Q: What does r2SCAN give for a Ga atom (bonded to 4 O; 3.34 Å from the defect) at interstitial H (charge -1; as a hydroxyl; nearest metals Zn at 2.4 Å, In at 2.6 Å, In at 3.0 Å, Ga at 3.2 Å and Ga at 3.2 Å) in amorphous InGaZnO4 of low density (5.24 g/cm³) (remark: such values missed their lab check; a learned potential made the glass; metals trap two of the electrons, and in HSE06 such forms are almost never as stable as charge +1; includes a lasting rearrangement of the glass; the sign means little, as η is near 1)?
A: The ⁷¹Ga quadrupolar coupling constant C_Q is 14.9 MHz and the quadrupolar asymmetry parameter ηQ is 0.93.

Q: What does r2SCAN give for a Zn atom (bonded to 4 O at 1.97 to 2.07 Å) in amorphous In-Ga-Zn oxide (In:Ga:Zn = 3:1:2) (defect-free, quenched sample 4) (remark: such values missed their lab check; a learned potential made the glass)?
A: The ⁶⁷Zn quadrupole coupling constant (C_Q) is 27.7 MHz and the quadrupolar asymmetry parameter ηQ is 0.33.

Task: estimate the DD-r2SCAN result for the As_O defect in beta-Ga₂O₃ (in its lowest form at each charge) (remark: not checked against measurements).
Answer: ΔV_rel (q = +1, EF = EV) 17.5 Å³, Ω_rel for q = +1 with EF at the conduction-band minimum 24.6 Å³, linear strain dependence of the formation energy under in-plane biaxial tension on (001), defect charge +1, Fermi level pinned at the valence band edge -438 meV/% and first derivative of the defect formation energy with respect to tensile strain, [100] uniaxial stress, q = +1, Fermi level pinned at the top of the valence band -133 meV/%

Task: estimate the r2SCAN-D4//PBE0-D3(BJ) result for the gas-phase reaction W(O)H4 → W(O)H3 + H (remark: not checked against measurements).
Answer: bond dissociation enthalpy (BDE) at 298 K 269.0 kJ/mol

Task: estimate the PBE0-D3(BJ)//ωB97X-D3(BJ) result for the gas-phase dissociative ionization e⁻ + Ru(CO)3 → Ru(CO)2⁺ + CO + 2 e⁻ (remark: not checked against measurements).
Answer: 0 K thermochemical threshold energy 9.23 eV

Task: estimate the DD-RSH-CAM result for the Na_Hf defect in ZrHfO₄ [#65].
Answer: dNN(Na–O) at q = -3 2.24 Å and displacement of Na from the lattice site in charge state -3 0.00 Å

Task: estimate the r2SCAN result for an O atom (bonded to 2 In, 1 Ga and 1 Zn; 3.10 Å from the defect) at interstitial H (charge +1; as a hydroxyl; nearest metals In at 2.5 Å, Zn at 2.5 Å, In at 2.7 Å, In at 2.7 Å and Zn at 2.7 Å) in a-In–Ga–Zn–O with cation ratio In:Ga:Zn = 1:1:2 (remark: not checked against measurements; a learned potential made the glass; without the cell's charged background, about 0.2 eV higher per unit of positive charge; with the core hole its sign may differ).
Answer: initial-state contribution to the O 1s binding energy shift from the average over O atoms in the defect-free film 0.17 eV and initial-state oxygen 1s core-electron binding energy minus that of the same atom without the defect 0.04 eV

Task: estimate the r2SCAN molecular dynamics result for one impact of a neutral 35 eV Ar atom on free sheet of graphene (incident along the normal, aimed at a point 0.1 Å from the middle of the widest gap between the top atoms, on a line that passes 1.32 Å from C at the top and 1.36 Å from C at the top, slab at 0 K, depths below the host's highest atom, negative above it) (remark: one trajectory, not a mean).
Answer: increase in potential energy at t = 62.7 fs 16.18 eV, increase in potential energy at t = 85.6 fs 15.79 eV, increase in potential energy at t = 108.9 fs 14.40 eV and increase in potential energy at t = 150.5 fs 15.76 eV

Q: What does r2SCAN give for interstitial H in hexagonal La2O3 [P-3m1]?
A: The dNN(H–O) at q = +1 is 0.98 Å and the dNN(H–O) at q = -1 is 2.56 Å.

Q: What does r2SCAN+rVV10 give for the ligand transfer F* + Sn(acac)2 → acac* + SnF(acac), which hands acac to a top Si atom (originally bonded to 3 N and 1 F) on β-Si3N4(0001) with 6.0 F and 6.0 NH per nm² (1.50 nm² cell) (remark: not checked against measurements; the product has a lower form)?
A: The net reaction energy including product desorption, relative to the separated reactants is 0.82 eV and the product desorption energy is 1.09 eV.

Task: estimate the r2SCAN result for an O atom (neighbours Ga at 1.81 Å (which has 4 O), Ga at 1.90 Å (6 O), In at 2.02 Å (5 O); 2.5 Å from the defect) at an O vacancy holding one H (charge +1; as H on metal; the missing O was bonded to 2 In and 2 Ga; nearest metals Ga at 1.8 Å, Ga at 2.2 Å, In at 2.3 Å, In at 2.7 Å and Ga at 3.5 Å) in amorphous In-Ga mixed oxide with a molar In-to-Ga ratio of 1:2 (remark: not checked against measurements; a learned potential made the glass; includes a lasting rearrangement of the glass; without the cell's charged background, about 0.2 eV higher per unit of positive charge; with the core hole its sign may differ).
Answer: initial-state contribution to the O 1s binding energy shift from the average over O atoms in the defect-free film -0.28 eV and initial-state oxygen 1s core-electron binding energy minus that of the same atom without the defect 0.50 eV

Q: What does r2SCAN give for NiAl(110) / TaN(0001) (WC type, Ta-terminated) coincidence interface containing interstitial F (most stable site, one solute atom per 1.51 nm², matched at 13:20 surface cells, rotated by 16.1°, TaN strained by 1.5% and -0.6%) (remark: an idealized interface, with no sites tried inside the TaN)?
A: The closest F-Ta separation at the solute atom is 2.03 Å, the closest F-Al separation at the solute atom is 2.27 Å, the closest F-N separation at the solute atom is 2.60 Å and the atomic volume of the F solute (Voronoi) is 11.0 Å³.

Task: estimate the r2SCAN+rVV10 result for an N atom (bonded to 2 H and C, and to Ru of the surface) of intact adsorbed tBuNH2 on Ru(0001) (clean surface) (coverage 0.99 per nm²).
Answer: bond distance R(N–H) 1.02 Å, bond distance R(N–C) 1.50 Å, adsorbate–surface N–Ru bond length 2.22 Å and Δz above the uppermost heavy atom of the adsorbate-free surface 2.3 Å

Task: estimate the LAK + defect scattering theory result for interstitial N in Rh [Fm-3m].
Answer: specific residual resistivity (dilute limit) 2.15 μΩ cm per at.%

Task: estimate the HSE06-D3(BJ)//r2SCAN+rVV10 with a ωB97M-V cluster correction result for the reaction O-MoCl4* + H2S → O-MoCl3(SH)* + HCl (co-reactant's ligand exchange; following O-H* + MoCl5 → O-MoCl4* + HCl; the grafted Mo is bonded to one O of the surface) on α-cristobalite SiO2(101) with 4.9 single silanols per nm² (1.63 nm² cell) (remark: r2SCAN+rVV10 missed its lab check on barriers).
Answer: surface reaction barrier from the adsorbed reactant, E_act 0.72 eV, transition-state energy relative to the separated reactants 0.06 eV, Ea,rev (from adsorbed products) 0.46 eV and max(Ej − Ei) over all states i and later states j of the reaction path, including the desorbed state 0.74 eV

Q: What does PW6B95-D3(BJ)//ωB97X-D3(BJ) give for the gas-phase reaction Al(CH3CH(CH3)O)(CH3)2 + Si(O)(OSiH3)2 → Al(OSi(CH3)(OSiH3)2)(CH3CH(CH3)O)(CH3) (second reactant: a molecular model of a silanone, which is an Si=O; surface modeled: silica) (remark: not checked against measurements; the new group bends back onto the metal, which a surface may not allow)?
A: The H(products) − H(reactants) at 298 K is -375.2 kJ/mol.

Q: What does r2SCAN give for O replacing N in the TaN(001) / a-SiO₂ / TaN(001) stack with 4.0 O atoms per nm² in excess (3.5 Å inside the electrode from interface 2, at a site bonded to 6 Ta, 8.0×10¹³ per cm²) (remark: one site in one model; the defect moves or rebonds away from this site; only its sign was checked against measurements)?
A: The ΔΦe, positive for increasing effective work function is -0.02 eV.

Q: What does rev-vdW-DF2 give for *CCHCHC + *O → *CCHCC + *OH on Co(0001) (remark: this method missed its lab check)?
A: The activation barrier from reactants adsorbed at infinite separation is 1.83 eV.

Task: estimate the r2SCAN+rVV10 result for Zr-substituted wurtzite Al₀.₇₅Sc₀.₂₅N (cation-site fraction 6.25%) with compensating cation vacancies (cation-site fraction 2.08%) ((0001) film at +1% biaxial strain, one quasi-random Al32Sc12Zr3N48 cell).
Answer: crystallographic density 3.517 g cm⁻³, effective polar phonon frequency perpendicular to c 596 cm⁻¹ and effective polar phonon frequency along the c axis 436 cm⁻¹

Task: estimate the LAK on r2SCAN geometries result for an O atom (bonded to 2 In and 1 Zn; 3.03 Å from the defect) at an O vacancy holding two H (charge +2; as one H on metal and a hydroxyl; the missing O was bonded to 2 In, 1 Ga and 1 Zn; nearest metals In at 2.1 Å, Zn at 2.2 Å, In at 2.2 Å, Ga at 2.4 Å and Ga at 3.7 Å) in a-In–Ga–Zn–O with cation ratio In:Ga:Zn = 10:1:1 (remark: such values missed their lab check; a learned potential made the glass).
Answer: electric quadrupole coupling constant C_Q of the O-17 nucleus 4.24 MHz

Q: What does scalar-relativistic ωB97M-V give for the xenon–lutetium neutral-atom pair in isolation (lowest electronic state found, relative to the separate atoms) (remark: not checked against measurements)?
A: The two-body interaction energy at 0.4 Å separation is 8304.6 eV, the two-body interaction energy at 0.45 Å separation is 5712.6 eV, the two-body interaction energy at 0.5 Å separation is 4059.9 eV, the two-body interaction energy at 0.6 Å separation is 2206.2 eV, the two-body interaction energy at 0.7 Å separation is 1259.3 eV and the two-body interaction energy at 0.8 Å separation is 746.4 eV.

Task: estimate the ωB97M-V//ωB97X-D3(BJ) result for the gas-phase dissociation InMe2(OSiMe3)⁺ → InMe(OSiMe3) + CH3⁺ (remark: not checked against measurements).
Answer: dissociation energy D_0 3.89 eV

Task: estimate the DD-PBE0 on HSE06 geometries result for the V_O–V_O pair in alpha-quartz GeO₂ (charge -1, spin 1/2, about C2 symmetry, nucleus: O with 2 Ge at 1.72 to 1.81 Å, 4.15 Å from the atom with the most spin, mean of 2 alike).
Answer: isotropic hyperfine parameter a for ¹⁷O -37.1 MHz, ¹⁷O anisotropic HFCC A_aniso (A∥ = A_iso + 2A_aniso) -8.54 MHz, quadrupolar coupling constant χ of oxygen-17 -7.09 MHz and atomic spin population (Voronoi partitioning) 0.051 electrons

Q: What does r2SCAN give for the P_O defect in monoclinic HfO₂ [#14] (on the O site with 3 Hf neighbours at a mean 2.08 Å, net spin 1 μB at charge +6 and 0 μB at charge +5, in a metastable form at charge +5) (remark: it has rearranged away from the named sites; one charge is never the lowest (negative U); an unsure charge correction; this method missed its lab check)?
A: The (6+/5+) thermodynamic transition level above the valence band edge is 0.59 eV and the (6+/5+) thermodynamic transition level below the conduction band edge is 4.00 eV.